Calculated properties

Q: What does r2SCAN+D3(BJ) give for C$_2$H$_{10}$N$_2$O$_5$ [P2$_1$2$_1$2] (at p = 2 GPa)?
A: The volume change is -6.283 %.

Q: What does r2SCAN give for Hf$_2$Zr$_5$C$_3$N$_4$ [R3m] (at p = 4 GPa)?
A: The volume change is -1.524 %.

Task: estimate the r2SCAN result for rhodium [R$\bar{3}$m] (at p = 6 GPa).
Answer: volume change -2.010 %

Q: What does HSE06 give for Ga$_6$AlP$_6$As [R3m] (at p = 3 GPa)?
A: The volume change is -3.075 %.

Q: What does PBEsol give for WFeNi$_6$ intermetallic [P4/mmm] (at p = 5 GPa)?
A: The volume change is -1.961 %.

Task: estimate the HSE06 result for chalcopyrite silver gallium selenide [I$\bar{4}$2d] (at p = 4 GPa).
Answer: volume change -6.066 %

Task: estimate the HSE06 result for scheelite-type YVO4 [I41/a] (at 1.5 GPa).
Answer: volume change -0.953 %

Task: estimate the HSE06 result for GeSe2 [I-42d] (at 8 GPa).
Answer: volume change -22.29 %

Q: What does HSE06 give for In2Al4As5Sb [P3m1] (at 8 GPa)?
A: The volume change is -9.390 %.

Task: estimate the HSE06 result for RbAgSiCl$_6$ [P312] (at p = 1 GPa).
Answer: volume change -6.286 %

Q: What does PBEsol give for Rh$_8$Co intermetallic [I4/mmm] (at p = 4 GPa) (remark: doubtful: the cells may be in different spin or electronic states, so their differences needn't come from the stated change)?
A: The volume change is -0.922 %.

Q: What does r2SCAN give for V4InAlC2 [P-6m2] (at 3 GPa)?
A: The volume change is -1.630 %.